According to PBE0-D3(BJ), the gas-phase reaction Sr(nacnac)2 → Sr(nacnac) + nacnac (nacnac: N,N'-dimethyl-2,4-pentanediiminato) (remark: not checked against measurements) has a bond dissociation enthalpy at 298 K of 375.4 kJ/mol and a reaction entropy at 298 K and 1 bar of 201 J/(mol K).
According to B3LYP-D4/C-PCM, the aqueous oxidation of the Ge-Si bond of GeH(GeH3)2-SiH3 (a cluster model of SiGe) by peracetic acid (3 further explicit waters, etchant at 1 mol/L, one-step oxidation) (remark: this method missed its lab check; ωB97M-V's barriers for Ge and SiGe are far above those from measured etch rates) has a Gibbs energy rise at 25 °C (between the two points that set ωB97M-V's barrier) of 104.0 kJ/mol.
At the HSE06 on r²SCAN geometries level, an In atom (with a share of the trapped electrons; neighbours O at 2.10, 2.23, 2.36 and 2.37 Å; nearest metal Zn at 2.81 Å; 5.36 Å from the defect) at interstitial H (charge -1; as a hydroxyl; nearest metals Ga at 2.5 Å, Ga at 2.6 Å, Zn at 2.7 Å, Zn at 2.7 Å and Zn at 3.0 Å) in amorphous In-Ga-Zn-O (In:Ga:Zn = 2:1:2) (remark: such values missed their lab check, which had only other elements; a learned potential made the glass; it may ionize in a larger cell; metals trap two of the electrons, and in HSE06 such forms are almost never as stable as charge +1; includes a lasting rearrangement of the glass) shows a quadrupole coupling C_Q of ¹¹⁵In of -341 MHz and a field-gradient asymmetry η of 0.59.
At the transition-state theory on r²SCAN+rVV10 level, MoCl5 adsorbed on a full inhibitor layer of 1,2,4-triazole (bound by triazole + OH* → C2H2N3* + H2O; 3.4 per nm²) on OH-terminated amorphous SiO$_{2}$ (4.1 OH nm⁻²) (10 Pa gas pressure, 1.45 nm² cell) (remark: not checked against measurements; one patch of a glass that a learned potential made; the slab has a lower form; with estimated vibrations) shows a log10 of the equilibrium fractional coverage by the intact molecule, ignoring reactions (400 °C) of -3.7.
According to r2SCAN, monoclinic (P21/c) HfO$_{2}$ with Gd on 12.5% and Si on 6.25% of cation sites and compensating vacancies on 3.12% of O sites (zero pressure, one Hf$_{26}$Gd$_{4}$Si$_{2}$O$_{62}$ SQS) (remark: not checked against measurements) has a mean optical permittivity of 4.30.
At the transition-state theory on optB88-vdW//r²SCAN+rVV10 level, the reaction Hf(NMe2)4 → C8H23HfN4* + H* (by C-H scission; Hf(NMe2)4 = tetrakis(dimethylamido)hafnium) at a full inhibitor layer of acetic acid (bound by AcOH → C2H3O* + O* + ½ H2; 3.9 per nm²) on bare molybdenum(110) (10 Pa gas pressure, 1.54 nm² cell) (remark: not checked against measurements; a product has no bond to the surface, and might desorb; assumes that the H is carried off; with estimated vibrations) shows a log10 of the net rate per site in s⁻¹, ignoring competing reactions (150 °C) of -3.6, a log10 of the net rate per site in s⁻¹, ignoring competing reactions (250 °C) of -4.1 and a log10 of the net rate per site in s⁻¹, ignoring competing reactions (350 °C) of -4.4.
At the r²SCAN with a full core hole level, an O atom (of a hydroxyl; neighbours In at 2.13 Å (which has 6 O), Ga at 2.20 Å (5 O), In at 2.25 Å (5 O); H at 0.972 Å; 0.97 Å from the defect) at interstitial H (charge +1; as a hydroxyl; nearest metals In at 2.8 Å, Ga at 2.9 Å, In at 2.9 Å, In at 3.1 Å and In at 3.1 Å) in amorphous In-Ga mixed oxide with a molar In-to-Ga ratio of 3:1 (remark: such values missed their lab check; a learned potential made the glass; includes a lasting rearrangement of the glass) shows a shift of the onset of the O K-edge absorption (relative to the same atom without the defect) of 2.13 eV and a shift of the centroid of the O K-edge absorption (relative to the same atom without the defect) of 0.88 eV.
According to ωB97M-V//ωB97X-D3(BJ), the gas-phase dissociative electron attachment e⁻ + MoO2Cl(OiPr) → MoO2Cl + OiPr⁻ (remark: not checked against measurements) has a thermochemical threshold energy at 0 K of 2.47 eV.
At the PBEsol ΔSCF on r²SCAN+rVV10 geometries level, a surface O atom (bonded to 3 Ru, and to W of the adsorbate; level with the adsorbate-free surface's top heavy atom) beside reacted WOCl4 (split into Cl3OW (on O and Ru) and Cl (on Ru)) on Ru(0001), with a quarter layer of O in hcp hollows (2×2) (coverage 0.99 per nm²) (remark: its lab check passed, but had no case like this; other products may be lower) shows a core-level O 1s binding energy (from the Fermi level, calibrated to one measured line) of 530.76 eV.
At the LAK ΔSCF on r²SCAN geometries level, an O atom (neighbours In at 2.09 Å (which has 4 O), In at 2.15 Å (6 O), In at 2.16 Å (3 O); 2.3 Å from the defect) at an O vacancy (charge 0; the missing O was bonded to 2 In and 2 Zn; nearest metals In at 1.7 Å, Zn at 2.2 Å, In at 2.4 Å, Zn at 2.6 Å and Zn at 3.3 Å) in amorphous In-Zn oxide (In:Zn = 2:1) (remark: not checked against measurements; a learned potential made the glass) shows a core-level O 1s binding-energy shift (relative to its element's mean in the defect-free film) of -0.11 eV.
According to r²SCAN+rVV10 with PBEsol's Born charges and ε∞, anatase TiO2 with 1 Y for Ti and 1 Ta for Ti in 8 formula units (lowest arrangement found, stress-free, space group P1, the ideal anatase cell's axes a ≤ b, single domain at 0 K and fixed strain) (remark: this method missed its lab check; the cell is polar, so this may be a frozen ferroelectric's response) has a mean static permittivity of 44.5, a static permittivity along a of 53.0, a static permittivity along b of 57.5 and a static permittivity along c of 22.9.
At the transition-state theory on optB88-vdW//r²SCAN+rVV10 (no better than guessing on published processes) level, the initial uptake of tetrakis(tert-butoxo)hafnium after the inhibitor acetic acid (100 Pa; a layer with a one-molecule gap in each cell wherever it stays) on bare Cu(111) surface versus an amorphous Si$_{3}$N$_{4}$ surface with 4.3 NH$_{2}$ per nm² and 4.3 NH per nm² (precursor partial pressure 10 Pa) (remark: r2SCAN+rVV10 missed its lab check on sticking probabilities; first steps on ideal surfaces, not a film's selectivity; one patch of a glass that a learned potential made; the slab has a lower form; this approach missed its lab check on selectivity; uptake on Cu(111) is rough) shows a log10 of the uptake rate on Cu(111) over that on Si3N4 (150 °C) of -0.6, a log10 of the uptake rate on Cu(111) over that on Si3N4 (250 °C) of -0.1 and a log10 of the uptake rate on Cu(111) over that on Si3N4 (350 °C) of 0.3.
According to a collision-limit estimate on CCSD(T)//PBE0-D3(BJ), the gas-phase reaction GaF3(PMe3) → GaF3 + PMe3 (remark: not checked against measurements) has a log10 of an upper bound on the high-pressure rate constant in s⁻¹ (200 °C) of 0.3, a log10 of an upper bound on the high-pressure rate constant in s⁻¹ (300 °C) of 3.3 and a log10 of an upper bound on the high-pressure rate constant in s⁻¹ (400 °C) of 5.5.
According to r²SCAN + Boltzmann transport with a constant relaxation time, SnHf$_{2}$C MAX phase (P6$_{3}$/mmc) (geometry optimized at the r²SCAN level) (remark: this method missed its lab check on Hall coefficients for a constant mean free path) has an ordinary weak-field Hall coefficient at 295 K (negative if electron-like) (field along a) of -2.99 ×10⁻¹⁰ m³/C, an ordinary weak-field Hall coefficient at 295 K (negative if electron-like) (field along c) of -0.905 ×10⁻¹⁰ m³/C and an ordinary weak-field Hall coefficient at 295 K (negative if electron-like) (averaged over directions) of -2.29 ×10⁻¹⁰ m³/C.
At the r²SCAN+rVV10//rev-vdW-DF2 level, the reaction Ti(N(CH3)2)Cl* → TiCl* + N(CH3)2* on Si-terminated C49-TiSi2(021) (axes a < c < b) (remark: the same calculation in rev-vdW-DF2 missed its lab check) shows an activation barrier from the adsorbed reactant of 0.31 eV.
At the r2SCAN level, an extra Mg atom in densified amorphous SiO$_{2}$ (charge state +2, E$_{F}$ at midgap, averaged over the lowest-energy site of each cell) (remark: not checked against measurements; the glass is a bond-switching model) shows a solution energy (against bulk Mg) of -0.57 eV and a solution energy (against a free Mg atom) of -2.28 eV.
At the r²SCAN ΔSCF on r²SCAN+rVV10 geometries level, a surface Ta atom (bonded to H and 5 N, and to B of the adsorbate; 0.6 Å below the adsorbate-free surface's top heavy atom; one of 2 alike) beside reacted B2H6 (rearranged) on distorted form of the adsorbate-free c-TaN(100) surface (adsorbed at a surface density of 0.65 × 10¹⁴ per cm²) (remark: its lab check passed, but had no case like this; the thin slab distorts; the surface is metastable, as it has a lower form; the slab is probably too thin, so it may be 0.4 eV off; other products may be lower) shows a core-level Ta 4f7/2 binding-energy shift (relative to the substrate's own line) of -0.25 eV, an initial-state part of the Ta 4f7/2 shift (relative to the substrate's own line) of -0.39 eV and a final-state (screening) part of the Ta 4f7/2 shift (relative to the substrate's own line) of 0.14 eV.
At the r²SCAN-D4//ωB97X-D3(BJ) level, gaseous BMe2(NCO) (name: (isocyanato)dimethylborane) (remark: not checked against measurements; the ion is at best metastable) shows an adiabatic electron affinity of -0.21 eV and an anion vertical detachment energy of 1.27 eV.
According to r2SCAN, an O atom (bonded to 2 Ga and 1 Zn at 1.82 to 1.95 Å) in amorphous InGaZnO4 (cooled at 3 K/ps) (defect-free, quenched sample 7) (remark: such values missed their lab check; a learned potential made the glass) has a quadrupole coupling C_Q of ¹⁷O of 4.77 MHz and a field-gradient asymmetry η of 0.10.
According to LAK on r²SCAN geometries, an O atom (bonded to 2 In and 1 Ga; 3.27 Å from the defect) at interstitial H (charge -1; as H on metal; nearest metals In at 1.8 Å, Ga at 2.4 Å, In at 2.6 Å, In at 3.2 Å and Zn at 3.4 Å) in amorphous In-Ga-Zn-O (In:Ga:Zn = 2:1:1) (remark: such values missed their lab check; a learned potential made the glass; usually not the lowest form at this charge; includes a lasting rearrangement of the glass) has a quadrupole coupling C_Q of ¹⁷O of 5.11 MHz.
According to PBE0-D3(BJ)//ωB97X-D3(BJ), gaseous YCl3(CO) (name: carbonyltrichloroyttrium) (remark: not checked against measurements) has a vertical ionization energy of 10.73 eV, an adiabatic ionization energy of 10.19 eV, a vertical electron affinity of 1.07 eV, an adiabatic electron affinity of 2.00 eV and an anion vertical detachment energy of 2.77 eV.
At the r²SCAN ΔSCF level, an added O atom (bonded to 6 W at 1.95 to 2.63 Å; 3.3 Å into the electrode from the electrode's outer plane) at interstitial O (3.3 Å into the electrode from the electrode's outer plane) in a stack of W(110)/a-Al$_{2}$O$_{3}$/W(110) (+6.2 O/nm²) (remark: atoms' shifts narrowly missed their lab check; one small model of the interface; the stack has a lower, rebuilt form; the shift's zero is unsure by a few tenths of an eV; includes this model's interface dipole) shows a core-level O 1s binding-energy shift (relative to the mean line 3 to 5.5 Å from the metal in the amorphous Al2O3 without the defect) of 0.04 eV.
At the r2SCAN level, CsCl-type RuAl(110) roughened by a half-monolayer strip of its own atoms between two straight steps (step-to-step spacing L ≈ 12.7 Å, 76 Å² periodic surface cell) (remark: not checked against measurements) shows a fraction of reflected electrons that keep their in-plane wavevector of 0.38 and a fraction of electrons reflected into another band of 0.34.
According to PBEsol, Ru_2 cluster on monolayer MoS$_{2}$ (most stable configuration found, no reaction with the surface) (remark: the same calculation in r2SCAN+rVV10 missed its lab check; a much lower form may have been missed; rests on an intact structure that is metastable against reacting with the surface) has a binding energy per atom against isolated adatoms (positive if bound) of 0.62 eV, an energy to detach one atom as an isolated adatom of 1.24 eV, an energy per atom relative to the bulk metal of 3.39 eV and a binding energy per atom against free atoms (positive if bound) of 4.38 eV.